Computed values

crystal	symmetry	case	theory	remark	result
Mo2AlTlO8	P-3m1	neutral vacancy on the O sublattice (2-fold site), 36 atoms per supercell	r2SCAN+rVV10	-	calculated largest energy gap near the Fermi level 2.701 eV; calculated E_LUMO − E_HOMO 1.511 eV
(110) chalcopyrite CuBSe2 surface	-	5.6 Å slab	HSE06	-	calculated direct band gap 1.935 eV
beta-MnNi	-	-	HSE06	-	density of states within about 0.4 eV of the Fermi energy 0.129 states/eV per atom; electron spin polarization in an energy window around EF 90.52 %; largest single-site spin moment (m_max) 3.990 Bohr magnetons
Zr6Hf2AsP7	Fmm2	near configuration	PBEsol	doubtful: the reference from which the result counts may be unsound	defect–defect interaction energy (negative if attractive) -0.022 eV
Al5P2Sb3	Imm2	neutral H in an interstitial position, 30 atoms per supercell	PBEsol+D3(BJ)	-	calculated largest energy gap near the Fermi level 0.220 eV; calculated E_LUMO − E_HOMO 0.000 eV
ScGaAl	-	(001) film, about 8 Å thick (on the ordered crystal's own axes), with Cd for the outermost Ga	HSE06	-	calculated bandgap energy 0.00 eV
YCu6Ge2	P4/mmm	neutral Cu vacancy (6-fold site), 36-atom cell	PBEsol	-	density of states within about 0.4 eV of the Fermi energy 0.335 states/eV per atom
(010) Zn4CdSe3Te2 surface	Imm2	6.3 Å slab	vdW-DF-C09	doubtful: it includes the strain energy of another functional's geometry	specific surface energy 0.53 J/m2
KHBrI	Pm	neutral K interstitial, 48 atoms per supercell	HSE06	doubtful	net μ_spin per cell 1 Bohr magnetons
ScIn5N6	Pmm2	-	MACE-MPA-0 (machine-learned potential)	-	Debye characteristic temperature from elastic data 358.3 K
PdN2O6	-	2D form	HISS	-	ionization potential (IP) 9.20 eV
(100) Pd2Mo surface	Cmcm	8.2 Å slab	HSE06	-	density of states within about 0.2 eV of the Fermi energy 0.707 states/eV per atom